Calculated properties

| formula | space group | case | functional | remark | result |
|---|---|---|---|---|---|
| CaSe2O5 | C2/c | (001) surface, thickness t = 8.0 Å | hybrid DFT (HSE06) | - | electron affinity 2.05 eV |
| HfNi2Si2 | I4/mmm | Cd substituting for Hf, 1 in 5 | OFR2 | - | electronic density of states near the Fermi level (within about 0.4 eV) 0.519 states/eV per atom |
| HfZr2Ni3Ga3 | Amm2 | - | MS-B86bl | doubtful: it includes the strain energy of another functional's geometry | alloy formation enthalpy from the P-62m parent compounds HfNiGa and ZrNiGa 0.656 meV per atom |
| GaZn2LaGe | Cmme | nickel-for-germanium substitution, 1 in every 6 substituted | DFT-PBEsol | - | electronic density of states near the Fermi level (within about 0.4 eV) 0.303 states/eV per atom |
| MoV2Ti | Fm-3m | (110) surface, thickness t = 8.6 Å | DFT-PBEsol | - | electronic density of states near the Fermi level (within about 0.2 eV) 1.635 states/eV per atom |
| Au6BaGe | R-3m | (11-20) surface, thickness t = 10.2 Å | hybrid DFT (HSE06) | - | calculated VBM–CBM gap 0.00 eV |
| Zn9Ca2Sr | C2/m | mercury-for-zinc substitution (site 3 of 3), 1 in every 27 substituted | BLYP | doubtful: it includes the strain energy of another functional's geometry | substitution energy E_sub 0.01 eV |
| TlSrO2Br | P2_1/m | (010) surface, thickness t = 4.4 Å | HSE03 | - | calculated smallest valence-to-conduction band gap at the same k-point 3.703 eV |